Calculations on SrPbHfZrO6 (space group R3m) with GGA-PBE (remark: doubtful) yield a mean interatomic distance between strontium and its 3 nearest neighbouring atoms of 2.662 Å.